Calculated properties

With optB88-vdW on rev-vdW-DF2 geometries, we obtain for an ordered monolayer of the phosphonic acid C12H24F3O3P (R-PO(OH)2 → RPO3H* + ½ H2, R = 12,12,12-trifluorododecyl) on bare (100)-oriented copper surface (4.51 molecules/nm², 2 per cell) (remark: not checked against measurements) a reaction energy per molecule relative to the uncoated surface and gas-phase molecules (negative = favorable) of -3.22 eV.